Simulation summary

Formula & System & Functional & Remark & Result \\
\hline
amorphous HfO$_2$ surface bearing 6.7 OH groups per nm² & reaction [C2H3O2]* + Hf(NEtMe)4 → NEtMe* + [C2H3O2]Hf(NEtMe)3* (Hf(NEtMe)4 = tetrakis(ethylmethylamido)hafnium) at a full inhibitor layer of acetic acid (bound by AcOH + OH* → C2H3O2* + H2O; 6.7 per nm²), less one molecule per cell,, 1.19 nm² cell & r2SCAN+rVV10 & an unconfirmed saddle; one patch of a glass that a learned potential made & q$_{Bader}$ of the reacting O atom at the transition state -1.33 e; q$_{Bader}$ of the reacting N atom at the transition state -1.19 e \\
an isolated pair of neutral Ne and Y atoms & lowest electronic state found, relative to the separate atoms & scalar-relativistic ωB97M-V & not checked against measurements & pair potential V(r) at r = 3 Å 0.094 eV; pair potential V(r) at r = 3.25 Å 0.047 eV \\
gas-phase reaction Ru(iPr-amd)2(CO)2 + H2 → RuH(iPr-amd)(CO)2 + HiPr-amd & iPr-amd: N,N'-diisopropylacetamidinato & transition-state theory on ωB97M(2)//PBE0-D3(BJ) & not checked against measurements; oxidative addition wasn't searched & base-10 logarithm of the per-molecule reaction rate in s⁻¹ at 200 °C and p(co-reactant) = 100 Pa -10.4; base-10 logarithm of the per-molecule reaction rate in s⁻¹ at 300 °C and p(co-reactant) = 100 Pa -7.8; base-10 logarithm of the per-molecule reaction rate in s⁻¹ at 400 °C and p(co-reactant) = 100 Pa -6.0 \\
amorphous In-Zn oxide (In:Zn = 1:5) & O atom (bonded to 1 In and 3 Zn; 3.46 Å from the defect) at interstitial H (charge +1; as a hydroxyl; nearest metals Zn at 2.5 Å, Zn at 2.5 Å, Zn at 2.6 Å, Zn at 2.7 Å and Zn at 2.8 Å) & DFT (r2SCAN) & not checked against measurements; a learned potential made the glass; includes a lasting rearrangement of the glass; without the cell's charged background, about 0.2 eV higher per unit of positive charge; with the core hole its sign may differ & O 1s binding energy shift in the initial-state approximation, relative to the O mean in the pristine film 0.41 eV; initial-state chemical shift of the O 1s XPS binding energy from the same atom's defect-free value 0.17 eV \\